Computed values

Ti3Cu7 intermetallic [C2/m] by r2SCAN meta-GGA (remark: doubtful: it includes the strain energy of another functional's geometry) → E_form 0.00 eV atom⁻¹
Al2HgPo4 [I-4] by r2SCAN meta-GGA → E_form -0.27 eV atom⁻¹
HfZr2NbS8 (hafnium zirconium niobium sulfide) [C222] by MACE-MPA-0 (machine-learned potential) → E_form -1.26 eV atom⁻¹
Cd5S2SeTe2 [Cm] by PET-OMAD-S (machine-learned potential) → E_form -0.50 eV atom⁻¹